Calculated properties

compound  symmetry  case  method  remark  result
Ag$_5$In  Pmm2, #25  -  MS2  doubtful: it includes the strain energy of another functional's geometry  ΔH$_f$ -0.02 eV/atom
BaCuCoAs$_2$  F222, #22  -  DFT-PBE  -  magnetization M 0.00 μB per atom
Ge3Si5  Amm2  -  DFT (LDA)  -  mean atomic volume 20.3 A^3/atom
WSiC$_2$  Pm, #6  +0.5% uniaxial strain along [010]  DFT-r2SCAN  -  electronic density of states near the Fermi level (within about 0.4 eV) 0.318 states/eV per atom; strain energy 0.257 meV/atom; longitudinal stress in uniaxial tension (+) or compression (−) 1.623 GPa